Simulation summary

Formula & Space group & Method & Formation energy [eV per atom] \\
\hline
K$_{2}$AgCoF$_{6}$ & P-1 & r2SCAN+U & -2.38 \\
La$_{2}$Cu & Cmcm & r²SCAN & -0.04 \\